Computed values

Task: estimate the BLYP result for HfV2Pd2 (Cmcm) (remark: doubtful: it includes the strain energy of another functional's geometry).
Answer: enthalpy of mixing ΔH_mix from the I4/mmm end members V3Pd2 and Hf3Pd2 17.44 meV/atom

Q: What does GAM give for HfZrSn2Se8 (I-4m2)?
A: The ΔEf is -0.35 eV atom⁻¹.

Q: What does PBEsol give for La2In2O2Se3S (Pmc21)?
A: The lowest Γ-point phonon frequency excluding acoustic modes (imaginary reported as negative) is -37.81 cm⁻¹.

Q: What does HISS give for CrFeCoPb (F-43m) (remark: doubtful; without LO-TO splitting)?
A: The highest Γ-point phonon frequency is 185 cm⁻¹.